Calculated properties

r²SCAN+rVV10 run on MgTe8 (space group C2, #5) finished: computed E_gap = 0.6 eV
r²SCAN+rVV10 run on Al2BiSb (space group I-42d, #122) finished: κ_lat along the a axis at 300 K from the phonon Boltzmann equation in r2SCAN = 19.00 W/(m K), lattice thermal conductivity along the b axis at 300 K (BTE, r2SCAN) = 19.00 W/(m K), lattice thermal conductivity along [001] at 300 K obtained by solving the BTE with r2SCAN force constants = 16.86 W/(m K), κ-weighted median phonon MFP (r2SCAN, BTE, 300 K) = 318.2 nm, Tr(κ_L)/3 of the isotopically pure material at 300 K (BTE, r2SCAN functional) = 18.39 W/(m K), four-phonon (4ph) share of scattering among the phonons responsible for heat transport at 300 K from the Peierls–Boltzmann equation in r2SCAN = 14.8 %
DFT (r2SCAN) run on Ca2(CO3)F2 (space group Pbcn, #60) finished: rigidity modulus = 36 GPa, Young's modulus E = 95 GPa
DFT (r2SCAN) run on RuP4 (space group P4_12_12, #92), temperature: 600, grain: 50 finished: max. principal κ_L (600 K, BTE, r2SCAN) = 7.55 W/(m K), Tr(κ_L)/3 of the isotopically pure material at 600 K (BTE, r2SCAN functional) = 7.56 W/(m K), four-phonon (4ph) share of scattering among the phonons responsible for heat transport at 600 K from the Peierls–Boltzmann equation in r2SCAN = 7.0 %, κ-weighted median phonon MFP (r2SCAN, BTE, 600 K) = 38.7 nm, κ_lat along the a axis at 600 K from the phonon Boltzmann equation in r2SCAN = 7.55 W/(m K), lattice thermal conductivity along the b axis at 600 K (BTE, r2SCAN) = 7.55 W/(m K)